Simulation summary

Formula; Symmetry; Theory; Result
Al4Li; I4/m, #87; r2SCAN; "width of the energy window where the principal components of Re ε differ in sign 0.00 eV; chroma C* 3; L* 92; redness (a*) -2; b* -2; lowest plasma energy E_p over electric-field directions 8.74 eV"
IrOs4Re2; P63/mmc, #194; r²SCAN, with independent particles; "extinction coefficient κ of the film at a wavelength of 365 nm 4.31; index of refraction of the film at 365 nm 4.03"